Relaxed structures from a DFT study of gaseous Nb(tBu)F4; name: (tert-butyl)tetrafluoroniobium

They can include metastable forms and fragments. An ion may have rearranged or come apart. Learned potentials proposed many of the starting structures.

The neutral form of Nb(tBu)F4 (4 C, 4 F, 9 H and 1 Nb atoms, singlet), relaxed in ωB97X-D3(BJ):
18
pbc="F F F"
Nb 0.879 0.546 1.512
C 0.812 0.228 -1.369
C -0.174 -0.081 -0.23
C -1.494 0.676 -0.419
C -0.439 -1.589 -0.099
H 1.771 -0.299 -1.247
H 1.015 1.308 -1.459
H 0.373 -0.101 -2.328
H -1.338 1.756 -0.539
H -2.177 0.527 0.432
H -2 0.296 -1.324
H -1.032 -1.826 0.8
H 0.491 -2.173 -0.061
H -1.024 -1.928 -0.972
F -0.212 2.065 1.68
F 0.197 -0.143 3.09
F 2.026 -0.931 1.327
F 2.326 1.668 1.208

The cation of Nb(tBu)F4 (4 C, 4 F, 9 H and 1 Nb atoms, charge +1, doublet), relaxed in ωB97X-D3(BJ):
18
pbc="F F F"
Nb 1.328 0.043 1.519
C 0.56 -0.392 -1.536
C -0.351 -0.012 -0.4
C -0.837 1.412 -0.362
C -1.299 -1.069 0.098
H 1.346 0.353 -1.734
H -0.067 -0.426 -2.451
H 0.999 -1.394 -1.425
H -0.05 2.148 -0.586
H -1.353 1.673 0.574
H -1.592 1.513 -1.168
H -2.084 -1.185 -0.677
H -0.83 -2.058 0.209
H -1.821 -0.784 1.024
F -0.134 0.492 2.483
F 2.526 0.054 2.881
F 2.106 1.322 0.505
F 1.552 -1.688 1.045

The anion of Nb(tBu)F4 (4 C, 4 F, 9 H and 1 Nb atoms, charge -1, doublet), relaxed in ωB97X-D3(BJ):
18
pbc="F F F"
Nb 0.926 0.58 1.562
C 0.783 0.186 -1.385
C -0.175 -0.075 -0.212
C -1.486 0.684 -0.43
C -0.455 -1.579 -0.104
H 1.738 -0.347 -1.252
H 1.01 1.26 -1.497
H 0.332 -0.157 -2.341
H -1.317 1.769 -0.512
H -2.183 0.535 0.411
H -1.995 0.339 -1.357
H -1.122 -1.806 0.746
H 0.475 -2.15 0.043
H -0.954 -1.954 -1.024
F -0.269 2.148 1.858
F 0.161 -0.275 3.083
F 2.205 -0.94 1.333
F 2.327 1.78 1.078

The neutral form of Nb(tBu)F3 (4 C, 3 F, 9 H and 1 Nb atoms, doublet), relaxed in ωB97X-D3(BJ):
17
pbc="F F F"
Nb -0.947 -0.938 -1.415
C -0.086 1.578 -0.105
C 0.11 0.074 0.122
C -0.495 -0.36 1.463
C 1.585 -0.329 0.011
H -1.154 1.858 -0.087
H 0.415 2.154 0.694
H 0.338 1.909 -1.067
H -0.003 0.178 2.295
H -1.573 -0.129 1.52
H -0.366 -1.439 1.644
H 1.725 -1.414 0.15
H 2.014 -0.047 -0.966
H 2.189 0.177 0.786
F -2.799 -0.557 -1.416
F -0.754 -2.681 -0.751
F -0.198 -0.035 -2.878

The cation of Nb(tBu)F3 (4 C, 3 F, 9 H and 1 Nb atoms, charge +1, singlet), relaxed in ωB97X-D3(BJ):
17
pbc="F F F"
Nb -0.671 -0.82 -1.384
C -0.165 1.61 -0.055
C 0.031 0.12 0.264
C -0.581 -0.355 1.578
C 1.45 -0.408 -0.035
H -1.217 1.91 0.065
H 0.437 2.207 0.651
H 0.176 1.891 -1.067
H -0.009 0.068 2.421
H -1.624 -0.017 1.676
H -0.549 -1.452 1.68
H 1.711 -1.268 0.596
H 1.619 -0.74 -1.095
H 2.199 0.39 0.079
F -2.451 -0.468 -1.338
F -0.393 -2.598 -1.149
F 0.039 -0.068 -2.886

The anion of Nb(tBu)F3 (4 C, 3 F, 9 H and 1 Nb atoms, charge -1, singlet), relaxed in ωB97X-D3(BJ):
17
pbc="F F F"
Nb 1.1 1.715 0.059
C 0.15 -1.077 1.211
C -0.119 -0.137 0.036
C -1.623 0.104 -0.088
C 0.413 -0.768 -1.264
H -0.382 -2.047 1.081
H -0.201 -0.632 2.159
H 1.224 -1.291 1.327
H -2.174 -0.855 -0.227
H -2.023 0.585 0.822
H -1.864 0.761 -0.938
H -0.09 -1.735 -1.477
H 1.498 -0.974 -1.212
H 0.24 -0.117 -2.142
F 1.399 3.299 1.134
F -0.132 2.495 -1.203
F 2.585 0.676 0.721
